Calculated properties

rhombohedral PdCo (R-3m), (11-20) surface plane, d_slab = 9.2 Å / GGA-PBEsol / surface energy γ 2.08 J/m2